Calculated properties

- NbPtSi in Pnma, Zn substituting for Pt, 1 in 8: AM05 (remark: doubtful: it includes the strain energy of another functional's geometry) substitution energy 1.43 eV
- RhSi$_2$Y$_2$ in P4/mbm, no. 127: DFT (r2SCAN) theoretical band gap 0.00 eV
- Ni2AuSn in I4/mmm, (101) surface, 13.2 Å film: vdW-DF3-opt1 work function 4.87 eV
- CdMg$_2$S$_5$Zn$_2$ in I$\bar{4}$m2, no. 119, sulfur-site antimony (next to 2 Cd and 2 Mg), site fraction 1/25: r2SCAN+D4 net spin moment of the cell 1 μB, largest spin moment on one atom 0.311 μB
- Ag$_8$Cu, thin film exposing the (100) face, approx. thickness: 9 Å, orientation: {731} (parent cubic basis), substitution: Pd for outermost Ag: hybrid DFT (HSE06) theoretical band gap 0.00 eV
- NbNiSi$_2$Ta in Cm, no. 8: MACE-MPA-0 (machine-learned potential) bulk modulus 224 GPa
- N$_6$Nb$_5$Zr in R32, no. 155, neutral niobium-on-zirconium antisite, 48-atom simulation cell, with respect to the elemental phases: DFT (r2SCAN) formation energy 1.02 eV
- L12 Ni3Fe in Pm-3m, (311) surface, 4.2 Å film: optPBE-vdW work function 4.90 eV
- CuMoO4-III in P-1: rVV10 (remark: not the ground state) net magnetic moment 0.17 μB per atom
- Ba$_3$NaO$_9$Ta$_2$ in P$\bar{3}$m1, no. 164, neutral barium monovacancy (site 1 of 2), cell size N$_{atoms}$ = 30: DFT (r2SCAN) mean outward shift of the defect site's first shell of neighbours 0.103 Å, largest shift of a host atom 0.707 Å
- BaMgPF in P4/nmm, (100) surface, 8.6 Å film: vdW-DF-C09 electron affinity 1.80 eV
- TaNb5As2P4 in Cm, neutral O interstitial, 36-atom cell: DFT-PBEsol density of states within about 0.4 eV of the Fermi level 0.262 states/eV per atom